Simulation summary

Crystal & System & Method & Boron-11 quadrupole coupling constant (QCC) [MHz] & EFG asymmetry parameter η & net spin within the atom's Voronoi cell [electrons] & s-projected spin magnetization within the atom's PAW sphere [electrons] & PAW-sphere p spin population of the atom [electrons] \\
\hline
h-boron nitride & antisite B on the N sublattice neighboring a vacancy on the N sublattice, at the measured lattice, charge 0, spin 1/2, about Cs symmetry, nucleus: B with 2 N at 1.39 to 1.40 Å, 2.71 Å from the atom with the most spin & HSE06 & -4.54 & 0.11 & 0.000 & -0.002 & -0.007 \\